First-principles data

Compound, System, Method, N↑ − N↓ summed over all Al atoms [electrons], N↑ − N↓ summed over all Mg atoms [electrons], N↑ − N↓ summed over all O atoms [electrons]
theta-Al2O3, "Mg incorporated on the Al sublattice neighboring Mg incorporated on the Al sublattice (Mg_Al–Mg_Al), charge 0, spin 1, on the Al site with 6 O at a mean 1.93 Å and the Al site with 6 O at a mean 1.93 Å, about Ci symmetry", DD-PBE0 on HSE06 geometries, -0.02, -0.01, 2.03